According to r2SCAN meta-GGA, trigonal TiTa₂C₃ (No. 164) has a G-modulus of 225 GPa and an E of 544 GPa.
According to r²SCAN+rVV10, rhombohedral AgGa(CO₃)₂ (No. 148) has a G-modulus of 39 GPa and an E of 103 GPa.
At the r2SCAN meta-GGA level, trigonal MgZrTa₂N₄ (No. 164) shows a G-modulus of 176 GPa and an E of 434 GPa.
According to r²SCAN+rVV10, cubic tin(IV) sulfide (SnS₂) (No. 227) has a G-modulus of 31 GPa and an E of 76 GPa.
At the r²SCAN+rVV10 level, Hg2In4Sn2SeS11 (C2/m) shows a G-modulus of 20 GPa and an E of 54 GPa.
At the r2SCAN meta-GGA level, La6Ce3N10 (R-3m) shows a G-modulus of 27 GPa and an E of 77 GPa.
According to r2SCAN meta-GGA, orthorhombic PdPtInPb (No. 63) has a G-modulus of 29 GPa and an E of 81 GPa.
According to r²SCAN+rVV10, orthorhombic vanadium diselenide (VSe₂) (No. 58) has a G-modulus of 46 GPa and an E of 116 GPa.
According to r2SCAN meta-GGA, cubic lanthanum hexaboride (LaB₆) (No. 221) has a G-modulus of 140 GPa and an E of 334 GPa. When it is measured, the Young's modulus is 479 GPa (CaB6 type).
At the DFT (PBEsol) level, YTiSi (P4/nmm) shows a G-modulus of 48 GPa and an E of 124 GPa.
According to r²SCAN+rVV10, SrLaInS4 (Pnma) has a G-modulus of 26 GPa and an E of 68 GPa.
According to r²SCAN+rVV10, triclinic EuIn₁₅Te₇Se₁₆I (No. 1) has a G-modulus of 10 GPa and an E of 25 GPa.
At the r2SCAN meta-GGA level, monoclinic Sc₅O₇ (No. 12) shows a G-modulus of 94 GPa and an E of 242 GPa.
At the r2SCAN meta-GGA level, monoclinic zinc pyroarsenate (Zn₂As₂O₇) (No. 15) shows a G-modulus of 38 GPa and an E of 96 GPa.
According to r²SCAN+D4, rhombohedral scandium sesquisulfide (Sc₂S₃) (No. 166) has a G-modulus of 22 GPa and an E of 56 GPa.
At the r2SCAN meta-GGA level, NiPtSi (P4/nmm) shows a G-modulus of 78 GPa and an E of 211 GPa.
According to r²SCAN+D4, monoclinic Bi₆MoO₉Cl₆ (No. 7) has a G-modulus of 28 GPa and an E of 70 GPa.
At the r2SCAN meta-GGA level, hexagonal RbSc₁₉Zr₄O₄ (No. 187) shows a G-modulus of 46 GPa and an E of 115 GPa.
According to r²SCAN+rVV10, monoclinic NaSn₂O₃(OH)₃ (No. 8) has a G-modulus of 35 GPa and an E of 94 GPa.
At the r²SCAN+rVV10 level, triclinic Na₂BiS₂ (No. 2) shows a G-modulus of 12 GPa and an E of 31 GPa.
According to r2SCAN meta-GGA, orthorhombic Ni₁₁Ir₂₄In (No. 47) has a G-modulus of 155 GPa and an E of 399 GPa.
At the r2SCAN meta-GGA level, rhombohedral NaHfTi₂N₄ (No. 160) shows a G-modulus of 111 GPa and an E of 275 GPa.
According to r2SCAN meta-GGA, tetragonal Sc₂TaW₅Re (No. 107) has a G-modulus of 97 GPa and an E of 243 GPa.
At the r2SCAN meta-GGA level, cubic Tl₄Ru₄O₁₃ (No. 216) shows a G-modulus of 82 GPa and an E of 209 GPa.